DFT results

## Al(110) [Fm-3m] on a KBr(110) [Fm-3m] substrate, fit 3
r²SCAN+rVV10 results
shortest distance across: 2.79 Å
interface dipole: 1.34 eV

## TaC(100) [Fm-3m] on a HfO2(001) [P4_2/nmc] substrate
r²SCAN+rVV10 results
shortest distance across: 2.09 Å
interface dipole: -0.663 eV

## Co(0001) [P6_3/mmc] on a KLaO2(0001) [R-3m] substrate
r²SCAN+rVV10 results
shortest distance across: 3.18 Å
interface dipole: 3.23 eV

## TiRu(110) [Pm-3m] on a Ge(100) [Fd-3m] substrate
r²SCAN+rVV10 results
shortest distance across: 2.44 Å
interface dipole: 0.188 eV